Simulation summary

## α-alumina [R-3c, rhombohedral], pair made of C substituting for O and Cu at an interstitial site, charge +1, spin 1, about C1 symmetry, nucleus: Al with 5 O at 1.84 to 2.10 Å and 1 C at 1.97 Å, 1.97 Å from the atom with the most spin
r2SCAN on HSE06 geometries results
remark: the isotropic part lacks core polarization
isotropic component of the aluminum-27 hyperfine interaction: 11.2 MHz
²⁷Al anisotropic hyperfine constant b (A∥ = a + 2b): 3.18 MHz

## As substitutional at the Ga site of freestanding single-layer GaS
r2SCAN+rVV10 results
stable defect charge q (E_F = midgap): 0.00 e

## single Sb-for-Ni substitution 4.3 Å under the terminating Al plane of NiAl(100)
RPBE on rescaled rev-vdW-DF2 geometries results
remark: the same calculation in rev-vdW-DF2 missed its lab check on pure metals; the clean slab may be magnetic
formation energy of substitutional Sb on the Ni site relative to SbH3(g) − 3/2 H2(g) and ferromagnetic Ni(s): 2.85 eV

## zinc-blende aluminum phosphide, Cu substituting for Al
DFT (r2SCAN) results
remark: the spin is unsure
number of unpaired electrons per defect of charge -1: 1
number of unpaired electrons per defect of charge -2: 0.0

## gaseous SeH(hmds), name: (bis(trimethylsilyl)amido)hydridoselenium
binary-encounter-Bethe (BEB) theory on G0W0 levels//ωB97X-D3(BJ) results
remark: not checked against measurements
electron collisional ionisation rate coefficient in a Maxwellian plasma with kT_e = 2 eV: 1e-15 m³/s
electron collisional ionisation rate coefficient in a Maxwellian plasma with kT_e = 3 eV: 7.7e-15 m³/s
electron collisional ionisation rate coefficient in a Maxwellian plasma with kT_e = 5 eV: 4.9e-14 m³/s
electron collisional ionisation rate coefficient in a Maxwellian plasma with kT_e = 10 eV: 2.5e-13 m³/s

## gas-phase reaction Al(C2H5)3 + PH3 → Al(C2H5)2(PH2) + C2H6
r2SCAN-D4//ωB97X-D3(BJ) results
remark: the same calculation in ωB97M-V missed its lab check on activation energies
ΔH‡(298 K) relative to separated reactants on the singlet surface: 44.7 kJ/mol

## beta-gallium oxide [C2/m, monoclinic], pair made of Be substituting for Ga and an O vacancy defect, charge 0, spin 1/2, on the Ga site with 4 O at a mean 1.84 Å and the O site with 3 Ga at a mean 1.91 Å, about Cs symmetry, nucleus: Ga with 5 O at 1.93 to 2.07 Å, with the most spin, mean of 2 alike
PBEsol on HSE06 geometries results
remark: this charge is never the stable one
e²qQ/h for ⁶⁹Ga: 27.1 MHz
spin density integrated over the atom's Voronoi cell: 0.185 electrons

## reaction Rh(Me-amd)(CO)2* + O* → Rh(Me-amd)(CO)* + CO2* on Rh(111) precovered with 10.2 O per nm², 1.57 nm² cell, Me-amd: N,N'-dimethylacetamidinate
rev-vdW-DF2 results
remark: this method missed its lab check on clean surfaces' barriers; the barrier may be too high, as the path starts above the reactants' lowest state; the barrier may be too low, as DFT didn't follow the whole path; a lower path may have been missed; DFT didn't follow the whole path
E_act vs. separately adsorbed reactants: 1.39 eV